First-principles data

compound & space group & system & method & remark & result \\
\hline
CrYO3 & No. 62 & under uniaxial strain of +1.6% in the [100] direction, other dimensions fixed & PBEsol & not the ground state & net magnetic moment μ 0.6 μB/atom \\
PX-phase TiPbO3 & - & at a pressure of 20 GPa & PBEsol & - & conduction-band effective mass 0.95 m_e \\
In2AgAu3Sn3 & P3m1 & - & PBEsol & without LO-TO splitting & highest optical phonon frequency at Γ 151 cm^-1 \\
FeMn3Ti4 & No. 139 & +1.6% axial strain in the [001] direction & r²SCAN & - & volume per atom 13 Å³ per atom \\